Calculated properties

DFT-r2SCAN predicts that an O atom (bonded to 2 Ga and 1 Zn; 2.80 Å from the defect) at an O vacancy with one H 3.9 Å away (charge -1; as H on metal; the missing O was bonded to 2 Ga and 1 Zn; the metals nearest to the vacant site are Ga at 1.3 Å, Ga at 2.1 Å, In at 2.1 Å, Ga at 3.3 Å and Ga at 3.4 Å) in amorphous In-Ga-Zn-O (In:Ga:Zn = 1:2:1) (remark: not checked against measurements; a learned potential made the glass; metals trap two of the electrons, and in HSE06 such forms are almost never as stable as charge +1; without the cell's charged background, about 0.2 eV higher per unit of positive charge; with the core hole its sign may differ) has an initial-state oxygen 1s core-electron binding energy minus its mean value in the film without defects of -0.17 eV and an initial-state ΔBE(O 1s) vs. the same atom without the defect of -0.05 eV.
DFT-r2SCAN predicts that an O atom (neighbours In at 2.06 Å (which has 6 O), In at 2.18 Å (6 O), In at 2.24 Å (6 O), In at 2.48 Å (5 O); 2.58 Å from the defect) at an O vacancy holding one H (charge +1; as H on metal; the missing O was bonded to 2 In and 1 Ga; nearest metals Ga at 1.9 Å, In at 2.1 Å, In at 2.7 Å, In at 3.3 Å and In at 3.5 Å) in amorphous oxide of In and Ga in the atomic ratio 2:1 (remark: not checked against measurements; a learned potential made the glass; without the cell's charged background, about 0.2 eV higher per unit of positive charge; with the core hole its sign may differ) has an initial-state oxygen 1s core-electron binding energy minus its mean value in the film without defects of 0.34 eV and an initial-state ΔBE(O 1s) vs. the same atom without the defect of 0.72 eV.
DFT-r2SCAN predicts that an O atom (bonded to 2 In and 1 Ga; 3.30 Å from the defect) at an O vacancy holding one H (charge -1; as H on metal; the missing O was bonded to 2 In and 1 Ga; nearest metals Ga at 1.9 Å, In at 2.3 Å, In at 2.3 Å, In at 3.3 Å and In at 3.5 Å) in amorphous In-Ga-Zn-O (In:Ga:Zn = 3:2:1) (remark: not checked against measurements; a learned potential made the glass; it may ionize in a larger cell; metals trap two of the electrons, and in HSE06 such forms are almost never as stable as charge +1; without the cell's charged background, about 0.2 eV higher per unit of positive charge; with the core hole its sign may differ) has an initial-state oxygen 1s core-electron binding energy minus its mean value in the film without defects of -0.68 eV and an initial-state ΔBE(O 1s) vs. the same atom without the defect of 0.24 eV.
DFT-r2SCAN gives an O atom (bonded to 1 Ga and 3 Zn; to 1 Ga and 2 Zn without the defect; 2.82 Å from the defect) at an O vacancy holding two H (charge 0; as two H on metals; the missing O was bonded to 1 Ga and 3 Zn; nearest metals Ga at 1.8 Å, Zn at 2.1 Å, Zn at 2.2 Å, Zn at 3.1 Å and Zn at 3.2 Å) in amorphous oxide of Ga and Zn in the atomic ratio 1:2 (remark: not checked against measurements; a learned potential made the glass; includes a lasting rearrangement of the glass; with the core hole its sign may differ) an initial-state oxygen 1s core-electron binding energy minus its mean value in the film without defects of 0.35 eV and an initial-state ΔBE(O 1s) vs. the same atom without the defect of 0.09 eV.
DFT-r2SCAN predicts that an O atom (bonded to 4 In; 2.38 Å from the defect) at an O vacancy with one H 2.6 Å away (charge -1; as H on metal; the missing O was bonded to 3 In; the metals nearest to the vacant site are In at 1.7 Å, In at 1.8 Å, In at 2.3 Å, In at 3.1 Å and Ga at 3.4 Å) in amorphous In-Ga-Zn oxide (In:Ga:Zn = 2:1:1) (remark: not checked against measurements; a learned potential made the glass; it may ionize in a larger cell; metals trap two of the electrons, and in HSE06 such forms are almost never as stable as charge +1; without the cell's charged background, about 0.2 eV higher per unit of positive charge; with the core hole its sign may differ) has an initial-state oxygen 1s core-electron binding energy minus its mean value in the film without defects of -0.04 eV and an initial-state ΔBE(O 1s) vs. the same atom without the defect of 0.27 eV.
DFT-r2SCAN gives an O atom (bonded to 2 In, 1 Ga and 1 Zn; to 2 In and 1 Ga without the defect; 2.79 Å from the defect) at an O vacancy with one H 3.0 Å away (charge -1; as H on metal; the missing O was bonded to 1 In, 1 Ga and 1 Zn; the metals nearest to the vacant site are Zn at 1.6 Å, In at 2.0 Å, Ga at 2.5 Å, Zn at 3.1 Å and Zn at 3.5 Å) in a-InGaZnO₄ (cooling rate 270 K/ps) (remark: not checked against measurements; a learned potential made the glass; it may ionize in a larger cell; metals trap two of the electrons, and in HSE06 such forms are almost never as stable as charge +1; includes a lasting rearrangement of the glass; without the cell's charged background, about 0.2 eV higher per unit of positive charge; with the core hole its sign may differ) an initial-state oxygen 1s core-electron binding energy minus its mean value in the film without defects of -0.10 eV and an initial-state ΔBE(O 1s) vs. the same atom without the defect of 0.23 eV.
DFT-r2SCAN gives an O atom (bonded to 1 In and 2 Ga; 2.50 Å from the defect) at an O vacancy (charge +2; the missing O was bonded to 3 Ga; nearest metals Ga at 1.8 Å, Ga at 2.1 Å, Ga at 2.8 Å, In at 3.1 Å and Ga at 3.5 Å) in amorphous oxide of In and Ga in the atomic ratio 1:2 (remark: not checked against measurements; a learned potential made the glass; without the cell's charged background, about 0.2 eV higher per unit of positive charge; with the core hole its sign may differ) an initial-state oxygen 1s core-electron binding energy minus its mean value in the film without defects of 0.18 eV and an initial-state ΔBE(O 1s) vs. the same atom without the defect of 0.16 eV.
DFT-r2SCAN predicts that an O atom (neighbours Ga at 1.81 Å (which has 4 O), Ga at 1.92 Å (5 O), In at 2.22 Å (5 O); 3.31 Å from the defect) at an O vacancy holding one H (charge -1; as H on metal; the missing O was bonded to 3 In and 1 Ga; nearest metals Ga at 1.5 Å, In at 2.4 Å, In at 2.4 Å, In at 2.5 Å and Ga at 3.6 Å) in amorphous oxide of In and Ga in the atomic ratio 1:1 (remark: not checked against measurements; a learned potential made the glass; it may ionize in a larger cell; metals trap two of the electrons, and in HSE06 such forms are almost never as stable as charge +1; without the cell's charged background, about 0.2 eV higher per unit of positive charge; with the core hole its sign may differ) has an initial-state oxygen 1s core-electron binding energy minus its mean value in the film without defects of -0.74 eV and an initial-state ΔBE(O 1s) vs. the same atom without the defect of -1.18 eV.
DFT-r2SCAN predicts that an O atom (bonded to 1 Ga and 2 Zn; 2.72 Å from the defect) at interstitial H (charge -1; as H on metal; nearest metals Zn at 1.6 Å, Zn at 1.8 Å, Ga at 2.5 Å, Zn at 3.1 Å and Zn at 3.3 Å) in amorphous In-Ga-Zn oxide (In:Ga:Zn = 1:3:6) (remark: not checked against measurements; a learned potential made the glass; usually not the lowest form at this charge; without the cell's charged background, about 0.2 eV higher per unit of positive charge; with the core hole its sign may differ) has an initial-state oxygen 1s core-electron binding energy minus its mean value in the film without defects of -0.54 eV and an initial-state ΔBE(O 1s) vs. the same atom without the defect of -0.38 eV.
DFT-r2SCAN predicts that an O atom (bonded to 1 In and 3 Zn; 3.68 Å from the defect) at interstitial H (charge -1; as H on metal; nearest metals Zn at 1.6 Å, Zn at 1.7 Å, Ga at 2.5 Å, Zn at 2.5 Å and Ga at 3.0 Å) in amorphous In-Ga-Zn-O (In:Ga:Zn = 2:1:3) (remark: not checked against measurements; a learned potential made the glass; usually not the lowest form at this charge; without the cell's charged background, about 0.2 eV higher per unit of positive charge; with the core hole its sign may differ) has an initial-state oxygen 1s core-electron binding energy minus its mean value in the film without defects of -0.59 eV and an initial-state ΔBE(O 1s) vs. the same atom without the defect of 0.02 eV.
DFT-r2SCAN gives an O atom (bonded to 4 Zn; 3.71 Å from the defect) at an O vacancy holding two H (charge +2; as one H on metal and a hydroxyl; the missing O was bonded to 1 Ga and 3 Zn; nearest metals Ga at 1.7 Å, Zn at 2.1 Å, Zn at 2.1 Å, Zn at 2.3 Å and Zn at 3.4 Å) in amorphous oxide of Ga and Zn in the atomic ratio 1:5 (remark: not checked against measurements; a learned potential made the glass; without the cell's charged background, about 0.2 eV higher per unit of positive charge; with the core hole its sign may differ) an initial-state oxygen 1s core-electron binding energy minus its mean value in the film without defects of -0.34 eV and an initial-state ΔBE(O 1s) vs. the same atom without the defect of -0.05 eV.
DFT-r2SCAN predicts that an O atom (bonded to 3 Ga; 2.68 Å from the defect) at an O vacancy holding one H (charge +1; as H on metal; the missing O was bonded to 1 In and 2 Ga; nearest metals Ga at 1.6 Å, In at 2.3 Å, Ga at 2.7 Å, Ga at 2.9 Å and Ga at 3.2 Å) in amorphous In-Ga oxide (In:Ga = 1:5) (remark: not checked against measurements; a learned potential made the glass; includes a lasting rearrangement of the glass; without the cell's charged background, about 0.2 eV higher per unit of positive charge; with the core hole its sign may differ) has an initial-state oxygen 1s core-electron binding energy minus its mean value in the film without defects of 0.73 eV and an initial-state ΔBE(O 1s) vs. the same atom without the defect of 0.06 eV.
DFT-r2SCAN predicts that an O atom (bonded to 2 In and 1 Ga; 2.75 Å from the defect) at an O vacancy holding one H (charge -1; as H on metal; the missing O was bonded to 1 In and 2 Ga; nearest metals In at 1.7 Å, Ga at 1.9 Å, Ga at 1.9 Å, Ga at 3.2 Å and Ga at 3.6 Å) in amorphous In-Ga-Zn-O (In:Ga:Zn = 1:4:1) (remark: not checked against measurements; a learned potential made the glass; metals trap two of the electrons, and in HSE06 such forms are almost never as stable as charge +1; without the cell's charged background, about 0.2 eV higher per unit of positive charge; with the core hole its sign may differ) has an initial-state oxygen 1s core-electron binding energy minus its mean value in the film without defects of 0.02 eV and an initial-state ΔBE(O 1s) vs. the same atom without the defect of 0.07 eV.
DFT-r2SCAN gives an O atom (bonded to 4 In; 3.01 Å from the defect) at an O vacancy (charge 0; the missing O was bonded to 4 In; nearest metals In at 1.7 Å, In at 2.2 Å, In at 2.3 Å, In at 2.6 Å and In at 3.8 Å) in In₂O₃ with an amorphous structure (remark: not checked against measurements; a learned potential made the glass; it may ionize in a larger cell; includes a lasting rearrangement of the glass; with the core hole its sign may differ) an initial-state oxygen 1s core-electron binding energy minus its mean value in the film without defects of 0.38 eV and an initial-state ΔBE(O 1s) vs. the same atom without the defect of 0.27 eV.
DFT-r2SCAN predicts that an O atom (bonded to 3 Ga; 2.38 Å from the defect) at interstitial H (charge +1; as a hydroxyl; nearest metals Ga at 2.4 Å, Ga at 2.4 Å, Ga at 2.5 Å, Ga at 2.9 Å and Zn at 3.1 Å) in amorphous oxide of Ga and Zn in the atomic ratio 5:1 (remark: not checked against measurements; a learned potential made the glass; without the cell's charged background, about 0.2 eV higher per unit of positive charge; with the core hole its sign may differ) has an initial-state oxygen 1s core-electron binding energy minus its mean value in the film without defects of 0.50 eV and an initial-state ΔBE(O 1s) vs. the same atom without the defect of 0.20 eV.
DFT-r2SCAN gives an O atom (bonded to 3 In and 1 Zn; 2.69 Å from the defect) at interstitial H (charge -1; as H on metal; nearest metals Ga at 1.7 Å, In at 1.9 Å, Zn at 2.8 Å, Zn at 2.9 Å and Zn at 3.2 Å) in amorphous In-Ga-Zn-O (In:Ga:Zn = 1:1:2) (remark: not checked against measurements; a learned potential made the glass; usually not the lowest form at this charge; without the cell's charged background, about 0.2 eV higher per unit of positive charge; with the core hole its sign may differ) an initial-state oxygen 1s core-electron binding energy minus its mean value in the film without defects of -0.40 eV and an initial-state ΔBE(O 1s) vs. the same atom without the defect of -0.20 eV.
DFT-r2SCAN gives an O atom (bonded to 2 In and 1 Ga; to 3 In without the defect; 2.73 Å from the defect) at an O vacancy with one H 4.4 Å away (charge -1; as H on metal; the missing O was bonded to 3 In; the metals nearest to the vacant site are In at 1.5 Å, In at 2.2 Å, Ga at 2.5 Å, In at 2.7 Å and In at 3.5 Å) in amorphous In-Ga-Zn-O (In:Ga:Zn = 3:1:2) (remark: not checked against measurements; a learned potential made the glass; it may ionize in a larger cell; metals trap two of the electrons, and in HSE06 such forms are almost never as stable as charge +1; includes a lasting rearrangement of the glass; without the cell's charged background, about 0.2 eV higher per unit of positive charge; with the core hole its sign may differ) an initial-state oxygen 1s core-electron binding energy minus its mean value in the film without defects of -0.58 eV and an initial-state ΔBE(O 1s) vs. the same atom without the defect of 0.13 eV.